Within DFT (PBEsol), ordered Ga0.8Al0.2As0.2P0.8 [No. 44] (+6.75% shear deformation between [100] and [010]) is found to have a directionally averaged hole effective mass (harmonic mean) of 0.204 m_0, a strain energy per atom of 10.18 meV atom⁻¹ and a tangential stress of 2.337 GPa. Within HSE06 hybrid DFT, AuYTe2 [No. 164] (in the YAgTe2 lattice) is found to have a calculated band-gap energy of 0.39 eV. Within r2SCAN meta-GGA, Zr4Pt2NiPd [P1] (P1 order with 67% unlike pairs) is found to have a mean atomic volume of 18.5 Å3/atom. Sr2TeBr2 [No. 166] was studied in DD-PBE0, where its calculated minimum vertical band gap equals 4.707 eV.